Calculated properties

Formula & Case & Theory & Remark & Formation energy with Fermi level at valence band top (charge +5) [eV] \\
\hline
orthorhombic Ta$_{3}$N$_{5}$ & F in an interstitial position, with the pure elements as reservoirs & HSE & a lower state may be missing; the guest may have taken a host atom's site; an unsure finite-size correction; not checked against measurements & -6.45 \\